{"formula": "ordered HfSb0.25As0.5P0.25", "sg": "#187", "xc": "PBEsol", "average volume per atom [Å³ per atom]": 19.8}
{"formula": "Cu3Sr5", "sg": "#69", "case": "Zn(Cu) center (8-fold site), 1 in 12", "xc": "PBEsol", "substitutional energy [eV]": -0.51}
{"formula": "RuMnLaP2", "sg": "#119", "xc": "HSE06", "calculated electronic band gap [eV]": 0.00}
{"formula": "Ni2PdCa", "sg": "#166", "case": "neutral V(Pd) center (6-fold site), 36-atom cell", "xc": "HSE06", "DOS within ~0.4 eV of E_F [states/eV per atom]": 0.293, "spin polarisation of the electronic states near the Fermi level [%]": -26.23, "net spin magnetization integrated over the cell [Bohr magnetons]": 10.18, "maximum local spin moment [Bohr magnetons]": 0.776}